Computed values

Calculations on a boron–calcium defect pair (B_Al–Ca_Al) in 2H-aluminum nitride (charge +1, spin 1, about C1 symmetry, nucleus: N with 3 Al at 1.88 to 1.95 Å and 1 Ca at 2.92 Å, with the most spin) with HSE06 hybrid DFT yield a principal component of A(¹⁴N) with the smallest absolute value of -4.51 MHz, a ¹⁴N principal hyperfine coupling constant (middle by magnitude) of -5.67 MHz, a largest-magnitude principal value of the ¹⁴N hyperfine tensor of 49.8 MHz and a core-polarization contribution to the ¹⁴N isotropic hyperfine coupling constant of -18.7 MHz.